First-principles data

The (112̄0) facet of C1 Cd1 N2 [R3̄m] (t_film = 15.9 Å) was studied in sX-LDA (remark: doubtful: it includes the strain energy of another functional's geometry), where its surface energy equals 0.7 J/m^2. Within HISS, the (101) surface of Ti4CoGe3 [I4/mcm] (4.4 Å film) is found to have a calculated band gap of 0.0 eV. PdTeI2 [P21/m] was studied in TM (remark: doubtful: this method may have relaxed the cell to another structure than the given one), where its calculated band gap equals 0.0 eV. Within HSE06@PBE, a sheet of Ge2BiSb3Te8 [Pm] (1 layer) is found to have a calculated E_g^dir of 0.837 eV.